low-density amorphous InGaZnO4 (4.75 g/cm³), O vacancy holding one H (charge 0; as H on metal; the missing O was bonded to 2 In, 1 Ga and 1 Zn; nearest metals Zn at 2.0 Å, Ga at 2.2 Å, In at 2.6 Å, In at 2.9 Å and Ga at 3.2 Å) / HSE06 (remark: not checked against measurements; a learned potential made the glass) / energy relative to the mean of the two neighbouring charge states (positive if this form is never stable) 0.40 eV